Within rev-vdW-DF2, an ordered monolayer of the thiol C4H10S (R-SH → RS* + H*, R = butyl, H* on a surface anion) on clean hexagonal La₂O₃(0001) (Γ = 4.99 molecules nm⁻², 2/cell) (remark: this kind of calculation missed its lab check; such changes were mostly too negative; includes a rearrangement of the surface) is found to have a ΔWF upon coating (vacuum-level offset, band bending not included) of -0.07 eV.
Within DFT-r2SCAN, NbN (space group Fm-3m) (under a constant hydrostatic tension of 2 GPa, in tension along [111], other stresses relaxed, stress and strain counted from the hydrostatic state) (remark: in r2SCAN the structure is unstable, or nearly so, even before it's strained) is found to have a H(ε = 30%) − H(ε = 0) in tension of 544.9 meV per atom, a H(ε = 32.5%) − H(ε = 0) in tension of 650.1 meV per atom, a H(ε = 35%) − H(ε = 0) in tension of 763.4 meV per atom, a H(ε = 37.5%) − H(ε = 0) in tension of 884.0 meV per atom, a H(ε = 40%) − H(ε = 0) in tension of 1010.9 meV per atom and a H(ε = 42.5%) − H(ε = 0) in tension of 1142.8 meV per atom.
Within DFT-r2SCAN, an O atom (bonded to 4 In; 3.59 Å from the defect) at an O vacancy holding two H (charge +2; as one H on metal and a hydroxyl; the missing O was bonded to 3 In; nearest metals In at 1.9 Å, In at 2.2 Å, In at 2.7 Å, In at 3.1 Å and In at 3.3 Å) in amorphous indium-zinc oxide (5:1 In:Zn) (remark: not checked against measurements; a learned potential made the glass; without the cell's charged background, about 0.2 eV higher per unit of positive charge; with the core hole its sign may differ) is found to have an initial-state O 1s core-level binding energy shift relative to the O average in the defect-free film of 0.24 eV and an initial-state contribution to the O 1s binding energy shift, referenced to the same atom with no defect present of 0.05 eV.
Within r²SCAN+rVV10, the band of the Si-O stretch of O bonded to Ga and Si (one mode per cell) at the reacting site before the step O-SiH2(NEt2)* + H2O → O-SiH2(OH)* + HNEt2 (earlier: SiH2(NEt2)2 binds at O-H and loses NEt2 as HNEt2) on amorphous InGaZnO₄ with a surface OH density of 6.9 nm⁻² (1.2 nm² per periodic cell) (remark: one small patch, and a learned potential made the glass) is found to have an avg. bond length (stretching bonds) of 1.621 Å, a bond-parallel Cartesian force constant k∥ between the two bonded atoms of 27.9 eV/Å² and a contribution of the assigned motion to the band of 58 %.